K4AuCuAsP [Cm]
functional: DFT (PBEsol)
formation energy: -0.41 eV per atom

Sc3CoAl3Sn2 [P-62m]
functional: hybrid DFT (HSE06)
remark: doubtful: it includes the strain energy of another functional's geometry
formation energy: -0.59 eV per atom

NiAu6Cu5 [Immm, #71]
functional: DFT (LDA)
remark: doubtful: it includes the strain energy of another functional's geometry
formation energy: 0.00 eV per atom

LaY2RhPd2Sn3 [Amm2, #38]
functional: GAM
remark: doubtful: it includes the strain energy of another functional's geometry
formation energy: -0.74 eV per atom

ordered In0.5Ga0.5S0.5Te0.5 [P-3m1, #164], 2D form, 1-layer slab
functional: r²SCAN+D3(BJ)
formation energy: -0.42 eV per atom

ordered CoGa0.2Al0.8 [P4/mmm, #123]
functional: hybrid DFT (HSE06)
remark: doubtful: it includes the strain energy of another functional's geometry
formation energy: -0.38 eV per atom

Nb2TiVS8 [Cmmm]
functional: hybrid DFT (HSE06)
remark: doubtful: it includes the strain energy of another functional's geometry
formation energy: -0.99 eV per atom

YScO2 [R-3m, #166]
functional: hybrid DFT (HSE06)
remark: doubtful: it includes the strain energy of another functional's geometry
formation energy: -3.08 eV per atom

SrNiGe2 [Cmcm, #63]
functional: DFT (LDA)
remark: doubtful: it includes the strain energy of another functional's geometry
formation energy: -0.61 eV per atom

AgRh3NiPt4 [Fmm2]
functional: DFT (PBEsol)
formation energy: 0.07 eV per atom

Ti2TaSi6 [C222, #21]
functional: PET-OMAD-S (machine-learned potential)
formation energy: -0.64 eV per atom

W6Mo [Fmmm, #69]
functional: PET-OMat-S (machine-learned potential)
formation energy: 0.00 eV per atom